DFT results

Task: estimate the GGA-PBEsol result for v_Ge× in orthorhombic VTiGe₂Si₂ (space group F222) (36-atom cell, from the pure elements).
Answer: defect formation energy 1.6 eV

Q: What does LDA give for SeS5 (space group C2) (remark: doubtful: it relaxed to a cell whose proportions differ from the given one's by over 8%)?
A: The energy of mixing from Se and S in the P3221 structure is 15.43 meV/atom.

Task: estimate the GGA-PBEsol result for orthorhombic WGeSi (space group Amm2).
Answer: lattice constant a 3.253 Å, lattice constant b 6.514 Å and lattice constant c 16.01 Å

Task: estimate the r²SCAN result for the (112̄0) facet of 2H-SiGe (7.9 Å film, hydrogen-capped).
Answer: ionization energy 4.9 eV

Task: estimate the LDA result for a 2D form of orthorhombic SnO (space group Pmn2₁) (2 layers).
Answer: electron affinity 3.4 eV
Measurements on SnO (P4/nmm) find an electron affinity of 3.8 eV (printed film about 4 nm thick, UPS).

Task: estimate the PBE+D3(BJ) result for As_Se in rock-salt CaSe (space group Fm3̄m) (1 in 16) (remark: doubtful: it includes the strain energy of another functional's geometry).
Answer: substitution energy 3.1 eV

Q: What does r²SCAN give for rhombohedral SnGe (space group R3̄m) (remark: doubtful)?
A: The density of states within about 0.2 eV of the Fermi level is 0.016 states/eV per atom.

Task: estimate the r²SCAN result for a 2D form of MnP₂SnSe₅S (remark: doubtful: it includes the strain energy of another functional's geometry).
Answer: energy of mixing from MnP2SnS6 and MnP2SnSe6 as such sheets 1.435 meV/atom

Q: What does PBE0 give for the (11-20) surface of Cd2Zn2SeTe3 (space group R3m) (11.1 Å film)?
A: The ionization energy is 6.2 eV.

Task: estimate the GGA-PBE result for F_O (next to 2 Zr) in tetragonal ZrHfO₄ (space group P4̄m2) (1 in 16).
Answer: lattice constant a 3.623 Å, lattice constant c 5.240 Å, mean distance from the doped site to its 2 nearest neighbours 2.162 Å and change in volume per atom 0.678 %

Q: What does PBE+D3 give for the (110) facet of orthorhombic SnSiO₄ (space group C222₁) (10.2 Å film)?
A: The electron affinity is 6.1 eV.

Q: What does LDA give for Mn substituting for Fe in FeCoNi2B4 (space group Pm) (1 in 4)?
A: The substitution energy is 0.1 eV.

Task: estimate the GGA-PBE result for a (112̄0)-oriented slab of WC (about 9 Å thick, with P for the outermost C).
Answer: density of states within about 0.2 eV of the Fermi level 0.535 states/eV per atom

Q: What does GGA-PBE give for tetragonal Al₄CuRu (space group P4/mmm)?
A: The energy of formation is -0.3 eV/atom.

Q: What does rev-vdW-DF2 give for NbW2MoSe8 (space group P-6m2)?
A: The energy of formation is -0.7 eV/atom.

Q: What does GGA-PBE give for orthorhombic TiHfN₂ (space group Pmmn)?
A: The lattice constant a is 3.066 Å, the lattice constant b is 5.307 Å, the lattice constant c is 5.274 Å, the density is 9.844 g/cm³, the mean distance to the nearest neighbour is 2.185 Å and the shortest distance between two atoms is 2.169 Å.

Q: What does GGA-PBE give for the (101̄0) facet of NiAs-type FeTe (7.1 Å film)?
A: The density of states within about 0.2 eV of the Fermi level is 1.295 states/eV per atom, the spin polarisation near the Fermi level is -36.41 % and the largest spin moment on one atom is 2.209 μB.

Task: estimate the GGA-PBE result for tetragonal TiZrN₂ (space group P4/mmm).
Answer: volume 11 Å³/atom

Task: estimate the HSE06@PBE result for the (100) facet of tetragonal HfO₂ (space group P4₂/nmc) (10.8 Å film).
Answer: computed band gap 5.5 eV
Experiment gives bulk HfO2 (amorphous) a band gap of 5.7 eV (electron energy loss spectroscopy).

Q: What does PBE+D3 give for the (0001) facet of α-quartz SiO₂ (space group P3₁21) (5.5 Å film)?
A: The electron affinity is 4.9 eV.
As measured, SiO2 (amorphous) has an electron affinity of 0.9 eV (300 K, approximate).

Q: What does LDA give for a neutral Ti vacancy in TiSnSe4 (space group P-3m1) (24-atom cell)?
A: The density of states within about 0.4 eV of the Fermi level is 0.321 states/eV per atom.

Task: estimate the r²SCAN result for tetragonal KCsF₂ (space group P4/mmm).
Answer: density 3.676 g/cm³, mean distance to the nearest neighbour 2.867 Å, mean distance from Cs to its 6 nearest neighbours 2.873 Å and mean distance from K to its 6 nearest neighbours 2.873 Å

Task: estimate the HSE06@PBE result for the (001) surface of HfOS (space group P213) (8.4 Å film).
Answer: computed band gap 3.3 eV

Q: What does r²SCAN give for the (110) surface of PaSO (space group F-43m) (10.5 Å film) (remark: doubtful: the cells may differ in a second way, such as a distortion that only some of them made, so their differences needn't come from the stated change)?
A: The work function is 3.5 eV.